BaCa$_3$CdTe$_5$ (space group Cm, No. 8) | BEEF-vdW | mean atomic volume 35.4 A^3/atom